r²SCAN run on β-Si₃N₄, missing N atom neighboring substitutional P on the Si site, q = 0, 3-fold coordinated N site, host N–Si bond lengths 1.73–1.74 Å (remark: the vacancy's electrons may be shared out unevenly) finished: mean Bader charge on 3 N atoms at 2.2 Å from the defect centre = -2.24 e, net Bader charge of one silicon atom located 2.2 Å from the center of the defect, for the lower-valued of 2 kinds of site there = 2.23 e, partial charge q from Bader analysis of one Si atom 2.2 Å away from the defect center, the higher in signed value of 2 types there = 2.32 e, net Bader charge of one nitrogen atom located 2.7 Å from the centre of the defect = -2.28 e, mean Bader charge on 2 N atoms at 2.9 Å from the defect centre = -2.29 e, net Bader charge of one silicon atom located 3.0 Å from the centre of the defect = 3.07 e